hydroxylated α-cristobalite SiO₂(101) (single silanols, 4.9 OH/nm²), band of the symmetric C-H stretch of CH3 bonded to C (one mode per cell) at the reacting site before the step O-Ru(EtCp)* + N2H4 → O-Ru(NHNH2)* + EtCpH (earlier: Ru(EtCp)(dmpd) binds at O-H and loses dmpd as Hdmpd; dmpd = 2,4-dimethylpentadienyl), 1.6 nm² cell; DFT (PBEsol) (remark: another conformer than in r2SCAN+rVV10); average length of the bonds undergoing the stretching vibration: 1.103 angstrom